Simulation summary

With HISS, we obtain for Ta₂NbW₅ in P2/m an electronic DOS in a window of about ±0.4 eV centered on the Fermi energy of 0.531 states/eV per atom. Calculations on Ga(Al) (q = 0) (next to 1 As and 5 P) in GaAl₆P₃As₄ in P1̄ (cell size N_atoms = 28) with HSE yield an electronic DOS in a window of about ±0.4 eV centered on the Fermi energy of 0.306 states/eV per atom. Calculations on MgSc2Fe in P4/mmm with MS1 (remark: doubtful: it includes the strain energy of another functional's geometry) yield a formation enthalpy of -0.2 eV/atom. Calculations on Hf₂Co₃Si₄ (001) in P2₁/c (thickness t = 4.8 Å) with GGA-PBEsol yield a WF of 4.6 eV. With HSE, we obtain for TiSiO₄ (001) in P4̄2₁m (thickness t = 11.4 Å) an E_vac − E_CBM of 2.6 eV. Calculations on a 2D sheet of HfZrS₂Se₂ with SOGGA yield a computed widest gap in the density of states around E_F of 0.781 eV and a computed ε(lowest unoccupied) − ε(highest occupied) of 0.781 eV. Calculations on V(Pd) (q = 0) (next to 12 Au) in Pd₃Au₇ in C2/m (cell size N_atoms = 30) with r²SCAN yield an electronic DOS in a window of about ±0.4 eV centered on the Fermi energy of 0.351 states/eV per atom. With GGA-PBEsol, we obtain for Cu(Al) (q = 0) (site 1 of 3) in PtCuAl₆ in P4/mmm (32-atom host supercell, chemical potentials taken from the elemental phases) an E_f of 0.1 eV. Calculations on IrIn₆Se₂S in P1 with GGA-PBEsol yield an electronic DOS in a window of about ±0.4 eV centered on the Fermi energy of 0.238 states/eV per atom, a VRH shear modulus G of 13.37 GPa, a Young's modulus (Voigt–Reuss–Hill average) of 35.69 GPa and an isotropic Poisson ratio (VRH) of 0.335. Calculations on PtCu₃Al₄ in Im3̄m with EAM (force field) yield a V/N of 14 Å3/atom. Calculations on Pb₂FeTaO₆ (100) in I4/m (thickness t = 8.4 Å) with r2SCAN+rVV10 (remark: not the ground state) yield a valence band maximum below the vacuum level of 5.6 eV. Calculations on V(Al) (q = 0) (site 2 of 3) in Fe₄CoAl₅ in P4/mmm (cell size N_atoms = 40) with r²SCAN (remark: doubtful) yield an electronic DOS in a window of about ±0.4 eV centered on the Fermi energy of 0.671 states/eV per atom.